Q: What does DFT-PBEsol give for Zn5CdS5Se (P3m1)?
A: The hole conductivity effective mass (directional harmonic mean) is 0.397 m0, the arithmetic mean of the Voigt and Reuss shear moduli is 28.79 GPa, the E_VRH is 76.18 GPa, the elastic stiffness constant C11 is 110.2 GPa and the elastic stiffness constant C12 is 54.13 GPa.

Q: What does mBEEF give for Ir2AgCu3Al2 (R3m) (-2% biaxial strain in the (0001) plane)?
A: The density of states N(E) averaged over approximately EF ± 0.2 eV is 0.426 states/eV per atom.

Task: estimate the DFT-PBEsol result for Ga2AlAs3 (Cmc21) (-1.5% uniaxial strain along [100]).
Answer: atomic volume 22.8 Å³/atom

Task: estimate the r2SCAN+D3(BJ) result for C2H4FNS (P-1) (at 2 GPa).
Answer: atomic volume 9.7 Å³/atom

Task: estimate the DFT-PBEsol result for InGa3AlSb5 (Cm) (+3% uniaxial strain along [1-100], other dimensions held).
Answer: energy relative to the unstrained structure 6.789 meV per atom and uniaxial stress (tension positive) 2.406 GPa

Q: What does DFT-HSE06 give for PbAlTi6 (P-6m2) (remark: doubtful: the average over energy may be far from the value at the Fermi level itself, and can even change the other way)?
A: The density of states N(E) averaged over approximately EF ± 0.2 eV is 0.525 states/eV per atom.

Q: What does DFT-r2SCAN give for ZnPbTe2 (P4/mmm) (remark: doubtful)?
A: The c-axis lattice parameter is 13.49 Å.

Q: What does DFT-PBEsol give for MgTiPd2 (Cmmm)?
A: The heat of formation is -0.62 eV per atom.

Task: estimate the MACE-MPA-0 (machine-learned potential) result for CdAuSrGe2 (I-4m2).
Answer: heat of formation -0.42 eV per atom

Task: estimate the EAM (force field) result for Mo5Al3 (Imm2) (remark: doubtful: it relaxed to a cell whose proportions differ from the given one's by over 8%).
Answer: B0 154 GPa

Q: What does TM give for Co3RuW2 (R-3m) (remark: doubtful: it includes the strain energy of another functional's geometry)?
A: The heat of formation is 0.09 eV per atom.

Task: estimate the DFT-r2SCAN result for Ni8ZrHfAs4 (Cmmm) (+2% biaxial strain in the (100) plane, other dimensions held).
Answer: mean distance to the closest neighbouring atom 2.423 Å, shortest bond length from Ni to its first coordination sphere 2.354 Å and distance from nickel to the furthest atom in its first coordination sphere 2.639 Å